## TlCu2InCl6 (space group R-3, #148)
GGA-PBEsol results
remark: doubtful
mean electronic relative permittivity: 4.227
long-wavelength refractive index (mean over directions): 2.056

## Te2SeSO8 (space group Cm, #8), +2% biaxial strain in the (010) plane
HLE16 results
mean electronic relative permittivity: 3.963
long-wavelength refractive index (mean over directions): 1.991

## Mg4SnS5 (space group Immm, #71)
GGA-PBEsol results
remark: doubtful
mean electronic relative permittivity: 9.305
long-wavelength refractive index (mean over directions): 3.050

## KBrF2 (space group P63/mmc), on the lattice of RbBrF2
DFT-LDA results
mean electronic relative permittivity: 2.208
long-wavelength refractive index (mean over directions): 1.486
birefringence (extraordinary less ordinary index): 0.204

## Mg2CdZnTe2Se2 (space group Pmm2, #25)
GGA-PBEsol results
remark: doubtful
mean electronic relative permittivity: 6.647
long-wavelength refractive index (mean over directions): 2.578

## AgAl3As2Te2 (space group P-4m2, #115), +1.6% biaxial strain in the (100) plane
r²SCAN+D3(BJ) results
remark: doubtful
mean electronic relative permittivity: 8.060
long-wavelength refractive index (mean over directions): 2.839

## MgAs2 (space group I4122, #98)
GGA-PBEsol results
remark: doubtful
mean electronic relative permittivity: 11.92
mean lattice thermal conductivity at 300 K: 3.986 W/(m K)
lattice thermal conductivity across the c axis at 300 K: 3.363 W/(m K)
lattice thermal conductivity along the c axis at 300 K: 5.232 W/(m K)
mean lattice thermal conductivity at 300 K with a single isotope of each element: 4.010 W/(m K)
long-wavelength refractive index (mean over directions): 3.452

## CuCdAlTe3 (space group Cm, #8)
GGA-PBEsol results
remark: doubtful
mean electronic relative permittivity: 10.16
long-wavelength refractive index (mean over directions): 3.188